Simulation summary

wurtzite GaAs(10-10) surface, 10.4 Å thick film by LDA → ionization potential (IP) 4.96 eV; vs lab value: GaAs (F-43m): ionisation energy = 5.47 eV (vacuum-cleaved surface)
Cd2HgS2Se(11-20) surface [P3m1], 4.3 Å thick film by RPBE → ionization potential (IP) 5.57 eV
ordered Mg0.5Zn0.5Se(10-10) surface [R-3m], 7.7 Å thick film by revPBE+D3(BJ) → ionization potential (IP) 4.93 eV
rock-salt KCl(001) surface, 15.6 Å thick film by HSE06 → ionization potential (IP) 7.21 eV; vs lab value: KCl (Fm-3m): ionisation energy = 8.72 eV (photoelectric threshold)
AlSb [F-43m], (110) surface, 17.6 Å film by RPBE → ionization potential (IP) 4.76 eV; vs lab value: ionisation energy = 5.15 eV (single crystal, (110) face, photoelectric threshold)
ε-GaTe, nanosheet, number of layers: 1 by PBE+D3(BJ) → ionization potential (IP) 5.33 eV; vs lab value: GaTe (C2/m): ionisation energy = 4.95 eV
In2AlGaSe4, nanosheet by HSE06@PBE (remark: doubtful) → ionization potential (IP) 6.32 eV
In2SeS [P3m1], sheet, 2 layers by HSE06@PBE → ionization potential (IP) 6.16 eV